Computed values

1. gas-phase ion-pair formation e⁻ + Me2S2 → CH3SS⁻ + CH3⁺ + e⁻, parent molecule: dimethyl disulfide: B2GP-PLYP-D3(BJ)//ωB97X-D3(BJ) (remark: not checked against measurements) thermochemical threshold energy at 0 K 10.51 eV
2. isolated Ne⁰–Rb⁰ atom pair, lowest-lying state found, unrestricted orbitals: scalar-relativistic r²SCAN expectation value of S² (1.1 Å apart) 0.75, expectation value of S² (1.2 Å apart) 0.75, expectation value of S² (1.3 Å apart) 0.75, expectation value of S² (1.4 Å apart) 0.75, expectation value of S² (1.5 Å apart) 0.75, expectation value of S² (1.6 Å apart) 0.75
3. amorphous In-Ga-Zn oxide (In:Ga:Zn = 4:1:1), In atom (bonded to 5 O; 3.93 Å from the defect) at interstitial H (charge -1; as H on metal; nearest metals Zn at 1.7 Å, In at 2.1 Å, Ga at 2.2 Å, In at 3.2 Å and In at 3.7 Å): r²SCAN (remark: such values missed their lab check, which had only other elements; a learned potential made the glass; usually not the lowest form at this charge; includes a lasting rearrangement of the glass) quadrupole coupling C_Q of ¹¹⁵In 225 MHz, field-gradient asymmetry η 0.72
4. STHs (O-O peroxide defect, q = +2) in a-In-Ga-O (In/Ga = 1/1), within a few Å of a VBM O site, initial bond lengths: O–Ga 1.88 Å, O–In 2.06 and 2.08 Å: DD-PBE0 (remark: a learned potential made the glass; not checked against measurements, and a related check on crystals missed; a single hole may be bound too weakly; one site in one model) effective correlation energy U -0.10 eV
5. the reaction Al(N(CH3)2)F2* → AlF2* + N(CH3)2* on Al-terminated RuAl(100): rev-vdW-DF2 (remark: this method missed its lab check) activation barrier from the adsorbed reactant 1.34 eV, energy of the transition state relative to the gas-phase reactant -1.62 eV
6. β-Si3N4(0001) with 6.0 NH2 and 6.0 NH per nm², reaction N-H* + RuCp2 → N-Ru(C5H5)* + CpH (first ligand exchange), 1.50 nm² cell: RPBE//r²SCAN+rVV10 (remark: not checked against measurements) adsorption energy before reaction (negative if bound) 0.22 eV, reaction energy (from the separated reactants to the separated products) 2.67 eV, reaction energy (from the separated reactants to the separated products, at the best site found) 2.30 eV, reaction energy (from the separated reactants to the adsorbed products, before desorption) 3.09 eV, desorption energy of the gaseous product -0.42 eV
7. hcp Ru Σ13 (31-40)[0001] symmetric tilt grain boundary containing B, area per solute atom of 0.83 nm²: RPBE (remark: the same calculation in r2SCAN missed its lab check) segregation energy from an interstitial site in bulk Ru (negative if bound) (most stable site) -1.64 eV
8. Al(CH3)3 adsorbed on Al-terminated θ-CuAl2(001) precovered with 1.6 acac per nm², 1.83 nm² cell, acac: acetylacetonate: r²SCAN+rVV10//rev-vdW-DF2 (remark: the same calculation in rev-vdW-DF2 missed its lab check on clean surfaces; the surface itself rearranges) adsorption energy (negative if bound) -1.13 eV